Calculated properties

a lone Ru adatom on the Ni-alloyed Cu(111) surface, with Ni in 25% of top-layer sites was studied in transition-state theory on PBEsol with r²SCAN+rVV10's prefactor (remark: not checked against measurements; the added element's arrangement is assumed), where its hop frequency per pathway in the easiest direction at 25 °C equals 740 s⁻¹, its hop frequency per pathway in the easiest direction at 100 °C equals 58000 s⁻¹, its hop frequency per pathway in the easiest direction at 250 °C equals 8.3e+06 s⁻¹ and its hop frequency per pathway in the easiest direction at 400 °C equals 1.3e+08 s⁻¹.

a lone Cu adatom on the Mg-alloyed Mo(110) surface, with Mg in 25% of top-layer sites was studied in transition-state theory on PBEsol with r²SCAN+rVV10's prefactor (remark: not checked against measurements; the added element's arrangement is assumed), where its hop frequency per pathway in the easiest direction at 25 °C equals 1.2 s⁻¹, its hop frequency per pathway in the easiest direction at 100 °C equals 400 s⁻¹, its hop frequency per pathway in the easiest direction at 250 °C equals 300000 s⁻¹ and its hop frequency per pathway in the easiest direction at 400 °C equals 1.2e+07 s⁻¹.

Within transition-state theory on r²SCAN+rVV10, a lone Ru adatom on the In-alloyed Ta(110) surface, with In in 25% of top-layer sites (remark: not checked against measurements; the added element's arrangement is assumed) is found to have a hop frequency per pathway in the easiest direction at 25 °C of 3e-20 s⁻¹, a hop frequency per pathway in the easiest direction at 100 °C of 8e-14 s⁻¹, a hop frequency per pathway in the easiest direction at 250 °C of 1.7e-06 s⁻¹ and a hop frequency per pathway in the easiest direction at 400 °C of 0.020 s⁻¹.

a single Co adatom on Co(0001) with a 3:1 Co:Sn mixed surface layer was studied in transition-state theory on r²SCAN+rVV10 with RPBE's prefactor (remark: not checked against measurements; the added element's arrangement is assumed), where its hop frequency per pathway in the easiest direction at 25 °C equals 16000 s⁻¹, its hop frequency per pathway in the easiest direction at 100 °C equals 740000 s⁻¹, its hop frequency per pathway in the easiest direction at 250 °C equals 5.6e+07 s⁻¹ and its hop frequency per pathway in the easiest direction at 400 °C equals 6.2e+08 s⁻¹.

Au_1 on Ru(0001) was studied in transition-state theory on PBEsol with r²SCAN+rVV10's prefactor (remark: the same calculation in r2SCAN+rVV10 missed its lab check on barriers; only a scale, as the barrier is under 3 kT), where its hop frequency per pathway in the easiest direction at 250 °C equals 7.9e+10 s⁻¹ and its hop frequency per pathway in the easiest direction at 400 °C equals 1.4e+11 s⁻¹.

Within transition-state theory on PBEsol, a single W adatom on Ag(1 ML, pseudomorphic)/Pt(111) (remark: not checked against measurements; the added element's arrangement is assumed; only a scale, as the barrier is under 3 kT) is found to have a hop frequency per pathway in the easiest direction at 25 °C of 1.4e+11 s⁻¹, a hop frequency per pathway in the easiest direction at 100 °C of 2.2e+11 s⁻¹, a hop frequency per pathway in the easiest direction at 250 °C of 3.6e+11 s⁻¹ and a hop frequency per pathway in the easiest direction at 400 °C of 4.7e+11 s⁻¹.

a single Rh adatom on Rh(111) with a 3:1 Rh:Pd mixed surface layer was studied in transition-state theory on PBEsol (remark: not checked against measurements; functionals disagree on its spin; the added element's arrangement is assumed), where its hop frequency per pathway in the easiest direction at 25 °C equals 2900 s⁻¹, its hop frequency per pathway in the easiest direction at 100 °C equals 180000 s⁻¹, its hop frequency per pathway in the easiest direction at 250 °C equals 2e+07 s⁻¹ and its hop frequency per pathway in the easiest direction at 400 °C equals 2.7e+08 s⁻¹.

Within transition-state theory on r²SCAN+rVV10, a lone Mo adatom on the Cu-alloyed W(110) surface, with Cu in 25% of top-layer sites (remark: not checked against measurements; the added element's arrangement is assumed) is found to have a hop frequency per pathway in the easiest direction at 25 °C of 9.6e-05 s⁻¹, a hop frequency per pathway in the easiest direction at 100 °C of 0.19 s⁻¹, a hop frequency per pathway in the easiest direction at 250 °C of 1000 s⁻¹ and a hop frequency per pathway in the easiest direction at 400 °C of 120000 s⁻¹.

Within transition-state theory on r²SCAN+rVV10, an individual Mn atom on an uncovered AlN(10-10) substrate (remark: this method missed its lab check on barriers) is found to have a hop frequency per pathway in the easiest direction at 25 °C of 3.4e+06 s⁻¹, a hop frequency per pathway in the easiest direction at 100 °C of 5.1e+07 s⁻¹, a hop frequency per pathway in the easiest direction at 250 °C of 1.1e+09 s⁻¹ and a hop frequency per pathway in the easiest direction at 400 °C of 6.4e+09 s⁻¹.

Within transition-state theory on r²SCAN+rVV10 with PBEsol's prefactor, one Cu atom adsorbed on the Ti(0001) slab with an applied equibiaxial tensile strain of 3% (remark: not checked against measurements; only a scale, as the barrier is under 3 kT) is found to have a hop frequency per pathway in the easiest direction at 25 °C of 1.7e+11 s⁻¹, a hop frequency per pathway in the easiest direction at 100 °C of 2.9e+11 s⁻¹, a hop frequency per pathway in the easiest direction at 250 °C of 5.1e+11 s⁻¹ and a hop frequency per pathway in the easiest direction at 400 °C of 7e+11 s⁻¹.

Within transition-state theory on r²SCAN+rVV10, a single Mo adatom on Ir(111) under 1.5% of biaxial compression (remark: not checked against measurements) is found to have a hop frequency per pathway in the easiest direction at 25 °C of 4600 s⁻¹, a hop frequency per pathway in the easiest direction at 100 °C of 280000 s⁻¹, a hop frequency per pathway in the easiest direction at 250 °C of 3.1e+07 s⁻¹ and a hop frequency per pathway in the easiest direction at 400 °C of 4.1e+08 s⁻¹.

Within transition-state theory on rev-vdW-DF2 with r²SCAN+rVV10's prefactor, a single Rh adatom on bare CoSi2(111), ending in a Si-Co-Si trilayer (remark: the same calculation in r2SCAN+rVV10 missed its lab check on barriers) is found to have a hop frequency per pathway in the easiest direction at 25 °C of 6.9e-18 s⁻¹, a hop frequency per pathway in the easiest direction at 100 °C of 7.4e-12 s⁻¹, a hop frequency per pathway in the easiest direction at 250 °C of 5.5e-05 s⁻¹ and a hop frequency per pathway in the easiest direction at 400 °C of 0.35 s⁻¹.

N_1 on Fe(100) was studied in transition-state theory on r²SCAN+rVV10 with RPBE's prefactor (remark: this method missed its lab check on barriers), where its hop frequency per pathway in the easiest direction at 25 °C equals 7.1e-10 s⁻¹, its hop frequency per pathway in the easiest direction at 100 °C equals 1.9e-05 s⁻¹, its hop frequency per pathway in the easiest direction at 250 °C equals 2.2 s⁻¹ and its hop frequency per pathway in the easiest direction at 400 °C equals 1400 s⁻¹.

a single Fe adatom on bare Ti-terminated TiN(111) was studied in transition-state theory on r²SCAN+rVV10 with rev-vdW-DF2's prefactor (remark: this method missed its lab check on barriers; functionals disagree on its spin; the slab's magnetism may be an artefact), where its hop frequency per pathway in the easiest direction at 25 °C equals 1.5e+10 s⁻¹ and its hop frequency per pathway in the easiest direction at 100 °C equals 4e+10 s⁻¹.

an adsorbed Ag monomer on clean θ-TaN(0001) (Ta-terminated) was studied in transition-state theory on RPBE with rev-vdW-DF2's prefactor (remark: the same calculation in r2SCAN+rVV10 missed its lab check on barriers; only a scale, as the barrier is under 3 kT), where its hop frequency per pathway in the easiest direction at 250 °C equals 1.1e+11 s⁻¹ and its hop frequency per pathway in the easiest direction at 400 °C equals 2e+11 s⁻¹.

Within transition-state theory on RPBE with r²SCAN+rVV10's prefactor, a single Au atom adsorbed on clean orthorhombic NiSi(010) (Pnma axes, b shortest) (remark: the same calculation in r2SCAN+rVV10 missed its lab check on barriers; the thin slab distorts; the surface is metastable, as it has a lower form) is found to have a hop frequency per pathway in the easiest direction at 25 °C of 2.4e+10 s⁻¹ and a hop frequency per pathway in the easiest direction at 100 °C of 5.5e+10 s⁻¹.